First-principles data

| compound | symmetry | functional | remark | result | observed |
|---|---|---|---|---|---|
| monoclinic intermetallic CuAu2Zn8 | C2/m | r2SCAN | - | mean atoms-in-molecules (AIM) basin volume for Cu 14.4 Å³; mean atoms-in-molecules (AIM) basin volume for Au 21.7 Å³; mean atoms-in-molecules (AIM) basin volume for Zn 13.6 Å³ | - |
| La2RhGa12 | P4/nbm | r2SCAN | - | principal EFG component V_zz at the La site 1.96 ×10²¹ V/m²; EFG asymmetry (La) 0.76; magnitude of the La quadrupole coupling constant 9.78 MHz; maximum lanthanum nuclear quadrupole resonance (NQR) frequency 1.97 MHz; principal EFG component V_zz at the Rh site -1.14 ×10²¹ V/m²; EFG asymmetry (Rh) 0.00 | - |
| MgHf2Zn3 | P4/mmm | r2SCAN | - | width of the hyperbolic region 0.00 eV; mean imaginary dielectric constant ε₂ due to interband transitions at wavelengths of 800 to 2500 nm 36 | - |
| monoclinic Ba5Sb5As2 | C2/m | r2SCAN+rVV10 | - | principal EFG component V_zz at the As site -28.1 ×10²¹ V/m²; EFG asymmetry (As) 0.05; magnitude of the As quadrupole coupling constant 212 MHz; maximum arsenic nuclear quadrupole resonance (NQR) frequency 106 MHz | - |
| orthorhombic Ag4Au8Si (silver gold silicide) | Pmm2 | r2SCAN | - | Ag 4d partial density of states at the Fermi level per eV per Ag atom 0.042; Au 5d partial density of states at the Fermi level per eV per Au atom 0.084; Si 3p partial density of states at the Fermi level per eV per Si atom 0.53 | - |
| orthorhombic MnAlGe (manganese aluminum germanide) | Pnma | r2SCAN | - | mean Mn spin magnetic moment including the spin polarization it induces 2.69 μB | - |
| hexagonal WO3 | P6/mmm | r2SCAN shifted to the HSE06 gap | - | refractive index at 589 nm (E ⊥ c) 2.63; index of refraction along c at a wavelength of 589 nm 2.79 | WO3 (P21/c): refractive index = 2.5 (single crystal, 298 K, mean of principal indices, modified Chaulnes method) |
| monoclinic intermetallic Sc8Ag2Sn | C2/m | r2SCAN | - | occupation n_5p per Sn atom 3.5; occupied Sn 5p band centre relative to E_F -2.43 eV | - |
| SrMnRuP2 | I-4m2 | r2SCAN | - | shear modulus 42.1 GPa; tensile modulus 107 GPa; Poisson's ratio σ 0.28; ρ_calc 5.54 g cm⁻³; K 77.0 GPa; elastic anisotropy index Aᵁ 0.74 | - |
| MoCrGaC | P-6m2 | r2SCAN | - | formation enthalpy -0.1 eV per atom | - |
| tetragonal intermetallic LaGa5 | I4/mmm | r2SCAN | - | occupation n_5d per La atom 2.2; occupied La 5d band centre relative to E_F -2.72 eV; occupation n_4f per La atom 0.2; occupied La 4f band centre relative to E_F -1.69 eV; occupation n_4s per Ga atom 1.0; occupied Ga 4s band centre relative to E_F -6.90 eV | - |
| trigonal BaCaMgF6 (barium calcium magnesium fluoride) | P-31c | r2SCAN | - | shear modulus 22.3 GPa; tensile modulus 59.4 GPa; Poisson's ratio σ 0.33; ρ_calc 3.50 g cm⁻³; K 56.4 GPa; elastic anisotropy index Aᵁ 1.4 | - |
| triclinic C4H18Cl6Hg3N2O2S2 | P-1 | r2SCAN+rVV10 | - | nearest-neighbour bond length d(H–O) 0.98 Å; nearest-neighbour bond length d(N–H) 1.03 Å; nearest-neighbour bond length d(H–C) 1.09 Å; nearest-neighbour bond length d(C–S) 1.83 Å; nearest-neighbour bond length d(H–Cl) 2.18 Å; nearest-neighbour bond length d(Hg–Cl) 2.41 Å | - |
| tetragonal intermetallic Y4IrAg3 | P4/mmm | r2SCAN | - | ρ × λ (worst axis) 14.1 ×10⁻¹⁶ Ω m² | - |
| trigonal KRbTeF6 | P3 | r2SCAN | - | mean Bader charge on rubidium atoms 0.92 e; mean Bader charge on potassium atoms 0.91 e; mean Bader charge on tellurium atoms 2.75 e; mean Bader charge on fluorine atoms -0.76 e | - |
| GdY3Ni4 | Pm | r2SCAN | - | m(Gd) 7.11 μB | - |
| hexagonal Nb2Fe3Ge (niobium iron germanide) | P63/mmc | r2SCAN | - | volume-specific absorption cross-section σ_abs/V of a small sphere in H₂O (400–700 nm) 12 μm²/μm³; volume-specific absorption cross-section σ_abs/V of a small sphere in H₂O (700–1350 nm) 4.2 μm²/μm³ | - |
| YFe11Si | C2/m | r2SCAN | - | principal EFG component V_zz at the Y site 2.79 ×10²¹ V/m²; EFG asymmetry (Y) 0.14; principal EFG component V_zz at the Si site -3.39 ×10²¹ V/m²; EFG asymmetry (Si) 0.18 | - |
| orthorhombic RbInMo2O8 (rubidium indium molybdenum oxide) | Pnma | r2SCAN | - | VB1–VB2 splitting 0.00 eV | - |
| monoclinic AuScTe2 (gold scandium telluride) | P21/c | r2SCAN+rVV10 | - | principal EFG component V_zz at the Sc site -2.07 ×10²¹ V/m²; EFG asymmetry (Sc) 0.84; magnitude of the Sc quadrupole coupling constant 11.0 MHz; maximum scandium nuclear quadrupole resonance (NQR) frequency 2.19 MHz | - |
| monoclinic Ba6SbSe2I3 | C2/m | r2SCAN+rVV10 | - | mean atoms-in-molecules (AIM) basin volume for Ba 30.6 Å³; mean atoms-in-molecules (AIM) basin volume for Sb 56.5 Å³; mean atoms-in-molecules (AIM) basin volume for Se 43.7 Å³; mean atoms-in-molecules (AIM) basin volume for I 52.9 Å³ | - |
| TlIn2GaSe4 | I222 | r2SCAN+rVV10 | - | computed electronic band gap 0.4 eV | - |
| monoclinic Na2NdDyS4 (sodium neodymium dysprosium sulfide) | P2/m | HSE06 | 4f levels left out | computed electronic band gap 3.1 eV | - |
| tetragonal intermetallic CaV2Ga4 | I4/mmm | r2SCAN + SOC | - | anisotropy constant K -0.14 MJ/m³; anisotropy energy E_ani -0.053 meV per magnetic atom | - |